DFT results

| crystal | space group | system | theory | result |
|---|---|---|---|---|
| ordered MgS0.8Se0.2 | No. 160 | (11-20) face, film 6.0 angstroms in thickness | PBEsol | average distance from each atom to its closest neighbor 2.400 Å; slab thickness d between the centres of the outermost atoms 4.535 Å; smallest interatomic separation 2.362 Å |
| α-NaHg | - | (001) face, film 8.0 angstroms in thickness | PBE | average distance from each atom to its closest neighbor 3.140 Å; slab thickness d between the centres of the outermost atoms 5.596 Å; smallest interatomic separation 3.051 Å |
| AgCoAl | No. 107 | (100) face, film 4.3 angstroms in thickness | PBEsol | average distance from each atom to its closest neighbor 2.442 Å; slab thickness d between the centres of the outermost atoms 3.595 Å; smallest interatomic separation 2.183 Å |
| LiTlGe | P63mc | (10-10) surface, 7.8 Å film | PBEsol | average distance from each atom to its closest neighbor 2.657 Å; slab thickness d between the centres of the outermost atoms 5.678 Å; smallest interatomic separation 2.475 Å |
| Ge5Si3C2 | R3m | (11-20) surface, 3.6 Å film | PBEsol | average distance from each atom to its closest neighbor 2.042 Å; slab thickness d between the centres of the outermost atoms 3.151 Å; smallest interatomic separation 1.768 Å |
| TaNbCN | P3m1 | (11-20) surface, 6.0 Å film | PBE | average distance from each atom to its closest neighbor 2.110 Å; slab thickness d between the centres of the outermost atoms 4.298 Å; smallest interatomic separation 2.017 Å |
| ordered Hf0.4Zr0.6N | No. 71 | (010) face, film 4.5 angstroms in thickness | PBEsol | average distance from each atom to its closest neighbor 2.201 Å; slab thickness d between the centres of the outermost atoms 2.496 Å; smallest interatomic separation 2.145 Å |
| cesium tin(IV) iodide double perovskite | - | (111) face, film 7.0 angstroms in thickness | PBE | average distance from each atom to its closest neighbor 3.155 Å; slab thickness d between the centres of the outermost atoms 3.377 Å; smallest interatomic separation 2.916 Å |
| RuPt | No. 187 | (11-20) face, film 6.8 angstroms in thickness | r2SCAN | average distance from each atom to its closest neighbor 2.584 Å; slab thickness d between the centres of the outermost atoms 5.385 Å; smallest interatomic separation 2.510 Å |
| Ga4PAs2Sb | No. 8 | (010) face, film 8.2 angstroms in thickness | PBE | average distance from each atom to its closest neighbor 2.447 Å; slab thickness d between the centres of the outermost atoms 7.101 Å; smallest interatomic separation 2.349 Å |
| Cu2Al3 | No. 12 | (010) face, film 13.1 angstroms in thickness | PBEsol | average distance from each atom to its closest neighbor 2.516 Å; slab thickness d between the centres of the outermost atoms 12.20 Å; smallest interatomic separation 2.460 Å |
| ordered Cs0.5Rb0.5 | - | film with its surfaces parallel to the (010) planes, around 13 Å in thickness, indices relative to the ordered structure's axes, outermost Cs exchanged for K | PBEsol | average distance from each atom to its closest neighbor 4.829 Å; vertical height h between the lowest and highest atoms 8.212 Å; first-neighbor distance from a substitutional site to the film's host atoms 4.736 Å |
| L12 Fe3Pd | - | (111) face, film 4.3 angstroms in thickness | PBE | average distance from each atom to its closest neighbor 2.582 Å; slab thickness d between the centres of the outermost atoms 2.204 Å; smallest interatomic separation 2.561 Å |
| Bi2OS2 | P4/nmm | sheet, 2 layers | PBE+D3(BJ) | average distance from each atom to its closest neighbor 2.504 Å; vertical height h between the lowest and highest atoms 24.89 Å; average spacing between adjacent layers 13.87 Å |
| BaNi2As2 | No. 12 | (001) face, film 3.9 angstroms in thickness | PBE | average distance from each atom to its closest neighbor 2.463 Å; slab thickness d between the centres of the outermost atoms 2.811 Å; smallest interatomic separation 2.289 Å |
| TiGe2O6 | No. 5 | (001) face, film 5.9 angstroms in thickness | PBE | average distance from each atom to its closest neighbor 1.715 Å; slab thickness d between the centres of the outermost atoms 4.663 Å; smallest interatomic separation 1.646 Å |